Simulation summary

[LAK on r2SCAN geometries] amorphous In-Ga-Zn oxide (In:Ga:Zn = 3:1:1), Zn atom (bonded to 4 O; 3.42 Å from the defect) at interstitial H (charge -1; as H on metal; nearest metals In at 1.9 Å, In at 2.2 Å, Ga at 2.8 Å, Zn at 2.9 Å and In at 2.9 Å) (remark: such values missed their lab check; a learned potential made the glass; usually not the lowest form at this charge): ⁶⁷Zn C_Q = -17.7 MHz
[PBEsol on HSE06 geometries] theta-Al2O3 (space group C2/m), Mg on Al's site next to a vacancy of Al, charge -1, spin 3/2, on the Al site with 4 O at a mean 1.77 Å and the Al site with 6 O at a mean 1.93 Å, about Cs symmetry, nucleus: Al with 6 O at 1.85 to 1.95 Å, part of the defect, 3.6 Å from the atom with the most spin (remark: the ground state is unsure; the isotropic part lacks core polarization): a_iso(²⁷Al) = -3.91 MHz, ²⁷Al anisotropic hyperfine constant b (A∥ = a + 2b) = -0.24 MHz
[dielectric-dependent range-separated hybrid r2SCAN] Ga_Sn point defect in unsupported puckered 2D SnSe (remark: such values missed their lab check): (1-/1+) CTL above the VBM = 1.05 eV, (1-/1+) CTL below the CBM = 1.14 eV, position of the +1/-1 defect transition level relative to E_vac = -4.03 eV
[harmonic transition-state theory on optB88-vdW//rev-vdW-DF2] reaction Rh(C2H4)2(acac)* → Rh(C2H4)2* + acac* on Rh(211) precovered with 4.5 Si per nm², 1.78 nm² cell, acac: acetylacetonate (remark: the same calculation in rev-vdW-DF2 missed its lab check on clean surfaces' barriers; may be too fast, as any rise to the separated fragments isn't counted): log10 of the forward rate coefficient in s⁻¹ at 200 °C = 9.2, log10 of the forward rate coefficient in s⁻¹ at 300 °C = 10.0, log10 of the forward rate coefficient in s⁻¹ at 400 °C = 10.7, log10 of the reaction probability per gas-surface collision at 300 °C = 0.0
[DFT (PBEsol)] antipolar orthorhombic ZrO2 (space group Pbca) with substitutional magnesium at 3.12% of cation sites, charge-compensating vacancies at 1.56% of O sites and uncompensated vacancies at another 1.56% of O sites, σ = 0, single SQS configuration, Zr31MgO62 (remark: not checked against measurements): ΔE vs. Pca2_1 = -7.8 meV per formula unit
[DD-r2SCAN] bixbyite indium sesquioxide (space group #206), substitutional Zn on the In site paired with an In vacancy defect, first In site 6-coordinate by O, mean 2.18 Å, second In site 6-coordinate by O, mean 2.19 Å, spin-only moments 0 μB (charge -2) and 1 μB (charge -3), charge -2 in a higher-lying local minimum (remark: one charge is never the lowest (negative U); a lower electronic state was found; the pair isn't bound at some charges; one vibration describes it poorly; from an extrapolated curve; such barriers missed their lab check, and real ones can be far lower): Marcus electron-capture barrier, q = -2 = 0.49 eV
[rev-vdW-DF2] OH-terminated α-cristobalite SiO2(101) with 4.9 single Si-OH groups per nm², band of the Hf-C stretch of CH bonded to two C and Hf (mixed with the skeletal bend at CH bonded to two C and Hf; 2 modes per cell) at the reacting site after the step O-H* + HfCp2Me2 → O-Hf(C5H5)2Me* + CH4, simulation cell of 1.6 nm² (remark: not checked against measurements; the product may have lower forms; less sure, as it couples to atoms that were held): absolute IR intensity A per cell (E-field perpendicular to the surface) = 1.7 km/mol
[HISS] w-aluminum nitride, substitutional Ga on the Al site paired with an Al vacancy defect, net magnetization 2 μB (q = +1), 3 μB (q = 0) (remark: may be a broken-symmetry spin state; such values missed their lab check): emission FWHM at 0 K for hole capture in charge state 0 = 0.58 eV
[DD-PBE0 on HSE06 geometries] rutile stannic oxide, substitutional Ir on the Sn site, charge +1, spin 1, about D2h symmetry, nucleus: Sn with 6 O at 2.05 to 2.09 Å, 3.21 Å from the atom with the most spin, mean of 2 alike: N↑ − N↓ in the atom's Voronoi cell = -0.003 electrons
[r2SCAN+rVV10] zinc blende AlN co-doped with 4.17% B and 4.17% La on the cation sites, σ = 0, single SQS configuration, Al44B2La2N48: ECN of N = 3.8, mean N bond length = 1.881 angstrom
[r2SCAN+rVV10] polar o-ZrO2 co-doped on the cation sublattice with Sr (6.25%) and Mo (6.25%), zero stress, single Zr28Sr2Mo2O64 SQS, homogeneous polarization switching via Pbcm, O ions crossing the cation planes: mean anion–cation relative displacement = 0.738 angstrom, path-averaged dynamical charge of the anion = -2.01 e
[RPBE on rescaled r2SCAN geometries] additional O atom in a-TiB2, zero-point energy omitted, average of the model structures (remark: not checked against measurements; the glass itself settled at a saddle, which makes this unsure; an unconverged hop may be higher; a lower path may have been missed; for H in metallic glasses such barriers are mostly above the measured ones; a learned potential made the glass): E_a,perm (per atom, vs. triplet O2 gas) = 0.18 eV
[RPBE//rev-vdW-DF2] reaction Si2H6* → 2 SiH3* on Ni-terminated δ-Ni2Si(100) (axes b < a < c) precovered with 2.9 PF3 per nm², A = 1.05 nm² (remark: the barrier may be too high, as the path starts above the reactants' lowest state; the saddle has no imaginary mode on a rigid slab; the layer rearranges into a higher form than its reference, and a lower one may exist; the barrier may be too low, as DFT didn't follow the whole path; an earlier saddle may be higher): saddle-point energy with respect to the gaseous reactant = -0.47 eV
[rev-vdW-DF2] the reaction Mo((CH3)3CN)2(N(CH3)2)2* → Mo((CH3)3CN)2(N(CH3)2)* + N(CH3)2* on Mo(110) precovered with 2.3 (CH3)3CN per nm², 1.75 nm² cell (remark: this method missed its lab check on clean surfaces' barriers): activation energy from the adsorbed reactant = 0.50 eV, saddle-point energy with respect to the gaseous reactant = -1.28 eV, transition-state energy relative to that on the clean surface, both referenced to the gas phase = 2.69 eV
[RPBE//r2SCAN+rVV10] originally adsorbate-free Si(111) in the (2×2) adatom/rest-atom reconstruction, with 10.4 Cl nm⁻² added by adsorption, removal of one surface atom as SiCl2(g), cell area 1.53 nm² (remark: not checked against measurements; a rebuilt layer, which a real surface needn't reach; an upper bound): lowest removal energy found among the sites, with any ligands supplied by the surface = 0.90 eV
[r2SCAN on HSE06 geometries] wurtzite zinc(II) oxide (space group #186), substitutional Rh on the Zn site, charge 0, spin 3/2, about C3v symmetry, nucleus: Rh with 4 O at 2.11 to 2.14 Å, part of the defect and with the most spin (remark: transition-metal guests' couplings missed their lab check; the orbital term is left out, and may be large): ¹⁰³Rh isotropic hyperfine coupling constant A_iso = 67.3 MHz, anisotropic ¹⁰³Rh hyperfine constant b (A∥ = a + 2b) = 0.81 MHz
[r2SCAN meta-GGA] amorphous In-Ga-Zn-O (In:Ga:Zn = 1:1:2), O atom (bonded to 3 In and 1 Zn; 3.58 Å from the defect) at interstitial H (charge -1; as a hydroxyl; nearest metals Zn at 2.5 Å, Zn at 2.6 Å, Ga at 2.7 Å, In at 2.9 Å and Zn at 3.0 Å) (remark: such values missed their lab check; a learned potential made the glass; metals trap two of the electrons, and in HSE06 such forms are almost never as stable as charge +1; includes a lasting rearrangement of the glass): ¹⁷O quadrupole coupling C_Q (eQV_zz/h) = -2.84 MHz, quadrupole asymmetry parameter η = 0.46
[PW6B95-D3(BJ)//ωB97X-D3(BJ)] gaseous RhCl5 (remark: the singlet is spin-contaminated, so the true gap may be twice this): E(singlet) − E(triplet) = 5.1 kJ/mol
[PBEsol on HSE06 geometries] cubic Y2O3 (space group Ia-3), Fe on Y's site, charge +2, spin 3/2, on the Y site with 6 O at a mean 2.28 Å, about S6 symmetry, nucleus: Fe with 6 O at 1.94 Å, part of the defect and with the most spin: N↑ − N↓ in the atom's Voronoi cell = 2.524 electrons
[r2SCAN meta-GGA] tantalum in place of an zirconium atom in amorphous ZrB2, mean across local environments, one per site (remark: a learned potential made the glass): q_Bader(Ta) = 1.19 e, Bader region volume of the Ta atom = 14.8 Å³, magnetic moment on Ta = 0 Bohr magnetons, nearest-neighbour distance from Ta = 2.32 angstrom
[r2SCAN meta-GGA] amorphous InGaZnO4 (cooled at 3 K/ps), O atom (bonded to 2 In and 2 Zn; 3.15 Å from the defect) at an O vacancy (charge +2; the missing O was bonded to 1 In and 1 Ga; nearest metals In at 2.3 Å, Zn at 2.9 Å, Ga at 3.1 Å, In at 3.2 Å and In at 3.3 Å) (remark: not checked against measurements; a learned potential made the glass; includes a lasting rearrangement of the glass; without the cell's charged background, about 0.2 eV higher per unit of positive charge; with the core hole its sign may differ): initial-state O 1s core-level shift (CLS) from the mean O binding energy in the defect-free film = 0.81 eV, initial-state O 1s core-level shift (CLS) from the same atom's binding energy in the pristine structure = 0.48 eV
[r2SCAN meta-GGA] argutite (germanium oxide), Ag at an interstitial site, lowest-energy state along the hop path (remark: a rival form or path lies close; not checked against measurements): lowest eigenvalue of the elastic dipole tensor in charge state +1, with the Fermi level at the VBM (positive for lattice expansion) = 18.2 eV, intermediate principal value of the force dipole tensor (elastic dipole, positive for dilation of the crystal) in the +1 charge state, E_F at the valence band top = 34.3 eV, maximum principal elastic dipole, charge +1, E_F − E_VBM = 0 (positive for expansion) = 34.3 eV
[r2SCAN meta-GGA] amorphous gallium zinc oxide with an atomic Ga:Zn ratio of 1:2, Zn atom (bonded to 5 O; 3.72 Å from the defect) at an O vacancy holding two H (charge +2; as one H on metal and a hydroxyl; the missing O was bonded to 1 Ga and 3 Zn; nearest metals Ga at 1.7 Å, Zn at 2.3 Å, Zn at 2.8 Å, Zn at 3.0 Å and Zn at 3.4 Å) (remark: such values missed their lab check; a learned potential made the glass): ⁶⁷Zn C_Q = -13.2 MHz, quadrupole asymmetry parameter η = 0.68
[rev-vdW-DF2] Cu(dmap)2 adsorbed on Al-terminated θ-CuAl2(001) precovered with 5.5 C2H5 per nm², 1.83 nm² cell, dmap: 1-dimethylamino-2-propoxide (remark: this method missed its lab check on clean surfaces; the surface itself rearranges; the layer rearranges into a higher form than its reference, and a lower one may exist; an adsorbed state may be short-lived; it may split as it lands; a bond is so stretched that an adsorbate may be little more than its pieces; the clean surface was searched harder than the layer): coverage-induced change in adsorption energy from the clean surface (positive if weaker) = 3.87 eV